First-principles data

We ran HSE on $\mathrm{v_{V}}^{0}$ (16-fold site) in hexagonal CrV$_5$ [P6$_3$/mmc] (36-atom cell, V-rich growth conditions) (remark: doubtful: it includes the strain energy of another functional's geometry) and found that its formation energy E$_f$ is 5.97 eV.
We ran HSE on a neutral Al vacancy in YAu2Al2 [I4/mmm] (25-atom cell, from the pure elements) (remark: doubtful: it includes the strain energy of another functional's geometry) and found that its formation energy E$_f$ is 1.76 eV.